Simulation summary

| Crystal | Space group | Functional | Result |
|---|---|---|---|
| PaPd2In | P6_3/mmc, no. 194 | r2SCAN meta-GGA | ρ_calc 11.41 g/cc; decomposition energy ΔE_d (compound minus competing phases) 27 meV per atom; cohesive energy per atom 4.83 eV/atom; electronic density of states at the Fermi level N(E_F) 1.10 per eV per atom |
| BaAg2Hg2S4 | P4/nbm | r2SCAN meta-GGA | ρ_calc 5.74 g/cc; decomposition energy ΔE_d (compound minus competing phases) 12 meV per atom; cohesive energy per atom 2.98 eV/atom |